Simulation summary

| crystal | case | method | remark | E_slab+ads − E_slab − E_ads,free [eV] |
|---|---|---|---|---|
| MgCp2 adsorbed on amorphous SiO2 with 4.1 Si-CH3 per nm² | coverage 0.69 per nm², intact | RPBE-D3//r2SCAN+rVV10 | not checked against measurements; one small patch, and a learned potential made the glass | -0.54 |
| PH₃ on a Si(100)-(2×1) slab whose dimer atoms each carry one F | coverage 0.85 per nm², intact | r2SCAN+rVV10 | not checked against measurements | -0.34 |